Calculated properties

MgCl2 (10-14) surface, reaction Mg(OH)* + Cl* + H2O(g) → Mg(OH)2* + HCl(g) at a top Mg atom (originally bonded to 5 Cl), A = 1.56 nm² per surface cell
functional: HSE06-D3(BJ)//r²SCAN+rVV10
remark: not checked against measurements
reaction energy of the ligand's uptake: 0.28 eV

(100) surface of HfF4 with one extra HfF4 unit, reaction HfBr3* + F* + HBr(g) → HfBr4* + HF(g) at the added Hf atom (originally bonded to 6 F), A = 1.52 nm² per surface cell
functional: rev-vdW-DF2//r²SCAN+rVV10
remark: not checked against measurements; a state may be metastable
reaction energy of the ligand's uptake: 0.39 eV

BaF2(111), reaction BaI* + F* + SiI4(g) → BaI2* + SiFI3(g) at a top Ba atom (originally bonded to 7 F), 1.48 nm² cell
functional: rev-vdW-DF2//r²SCAN+rVV10
remark: not checked against measurements; a state may be metastable
reaction energy of the ligand's uptake: -0.56 eV

β-ZrF4(100), reaction Zr* + en(g) → Zr(en)* (en = ethylenediamine) at a top Zr atom (originally bonded to 6 F), 1.54 nm² cell
functional: ωB97M-V//r²SCAN+rVV10
remark: not checked against measurements
reaction energy of the ligand's uptake: -2.79 eV

α-AlF3(01-12) at its sixfold site, reaction Al* + CH3CN(g) → Al(CH3CN)* at a top Al atom (originally bonded to 6 F), 1.92 nm² cell
functional: HSE06-D3(BJ)//r²SCAN+rVV10
remark: not checked against measurements; a state may be metastable
reaction energy of the ligand's uptake: -1.53 eV

HfO2(-111) (monoclinic, fluorinated surface, 18.3 F/nm²), reaction Hf(OCH3)* + F* + CH3OH(g) → Hf(OCH3)2* + HF(g) at a top Hf atom (originally bonded to 6 F; already out on the surface, 6.3 Å from its lattice site), reconstructed surface, 1.31 nm² cell
functional: r²SCAN+rVV10
remark: not checked against measurements; includes a rearrangement of the surface; the surface has many rebuilt forms, and lower ones may exist; the surface is metastable, as it has a lower form
reaction energy of the ligand's uptake: 0.17 eV

MnCl2 (10-14) surface, reaction Mn* + Cl* + HI(g) → MnI* + HCl(g) at a top Mn atom (originally bonded to 5 Cl), A = 1.58 nm² per surface cell
functional: HSE06-D3(BJ)//r²SCAN+rVV10
remark: not checked against measurements
reaction energy of the ligand's uptake: -0.21 eV

CaF2 (111) surface, reaction Ca(C2H5)* + F* + Zn(C2H5)2(g) → Ca(C2H5)2* + ZnF(C2H5)(g) at a top Ca atom (originally bonded to 7 F), A = 1.52 nm² per surface cell
functional: RPBE//r²SCAN+rVV10
remark: not checked against measurements
reaction energy of the ligand's uptake: 2.34 eV